DFT-r2SCAN gives InTlBi2 [I-42d] (remark: without LO-TO splitting) a highest zone-center phonon of 139 cm⁻¹.